Computed values

Mn3Fe2Co2 (R-3m), (11-20) surface, 4.8 Å film by DFT-HSE06 (remark: doubtful) -> calculated electronic band gap 0.00 eV
(0 1 0) Ga6P2As3Sb surface (Cm), 12.0 Å film by DFT-HSE06 -> calculated electronic band gap 1.68 eV